Simulation summary

According to r²SCAN+rVV10, SiPBr (space group Pmn2_1) has a number of 3p electrons per silicon atom in filled states of 2.3, a number of 3p electrons per phosphorus atom in filled states of 3.7, a centre of gravity of the occupied P 3p states with respect to the top of the valence band of -2.45 eV, a number of 4p electrons per bromine atom in filled states of 5.3 and a centre of gravity of the occupied Br 4p states with respect to the top of the valence band of -2.26 eV.